DFT results

bare Ru(0001) versus amorphous Si2N2O with 1.7 NH2, 3.4 OH and 3.4 NH per nm², initial uptake of bis(ethylcyclopentadienyl)ruthenium after the inhibitor aniline (100 Pa; a full layer wherever it stays), p_precursor = 10 Pa | transition-state theory on r2SCAN+rVV10 (no better than guessing on published processes) (remark: this method missed its lab check on sticking probabilities; first steps on ideal surfaces, not a film's selectivity; one patch of a glass that a learned potential made; the slab has a lower form; this approach missed its lab check on selectivity; uptake on Ru(0001) may be too high; uptake on Si2N2O may be too high) | base-10 logarithm of the uptake rate on Ru(0001) relative to Si2N2O at 150 °C: 23.9 | base-10 logarithm of the uptake rate on Ru(0001) relative to Si2N2O at 250 °C: 19.2 | base-10 logarithm of the uptake rate on Ru(0001) relative to Si2N2O at 350 °C: 16.1